Computed values

Task: estimate the r2SCAN result for Sc4MgCuGa2 intermetallic (No. 166).
Answer: closest Sc–Cu contact distance 2.70 Å, closest Sc–Ga contact distance 2.81 Å and closest Sc–Mg contact distance 2.99 Å